First-principles data

According to DFT-r2SCAN, interstitial Na diffusion in N3Ta4 in I4/mmm, No. 139 (vacancy-ordered rock-salt structure) has a Bader charge on Na in the most stable configuration of 0.66 e, a magnetic moment of the sodium atom in the minimum-energy configuration of 0 μ_B, a relaxation volume in the lowest-energy state of 14.0 Å³, a shortest Na-Ta distance in the lowest-energy state of 2.25 angstrom and a shortest Na-N distance in the lowest-energy state of 2.27 angstrom.
According to DFT-r2SCAN, interstitially incorporated Na in amorphous Ti35Al15N50 (relaxed from the largest voids, mean over sites) (remark: a learned potential made the glass) has a Na Bader charge in the transition state for the lowest-barrier migration hop of 0.81 e, a volume assigned to sodium by Bader partitioning at the transition state of the lowest-activation-energy hop of 7.4 Å³, a magnetic moment of Na at the saddle point of the jump with the lowest migration barrier of 0 μ_B and a Na nearest-neighbor distance in the transition state of the easiest hop of 2.17 angstrom.
According to DFT-r2SCAN, a Na-for-Ta substitution in tantalum nitride (TaN) in P-6m2, No. 187 (remark: a structure wasn't relaxed in its final electronic state) has a Bader charge on Na of 0.79 e, a local magnetic moment on Na of 0.03 μ_B, a defect relaxation volume of 0.5 Å³, a shortest sodium-nitrogen distance of 2.32 angstrom and a shortest sodium-tantalum distance of 2.83 angstrom.